{"compound": "orthorhombic CaLa3O4Se3", "space_group": "Amm2, #38", "method": "r2SCAN", "La–O nearest-neighbor distance [Å]": 2.26, "Ca–O nearest-neighbor distance [Å]": 2.31, "first-neighbor distance r(Se–Se) [Å]": 2.72}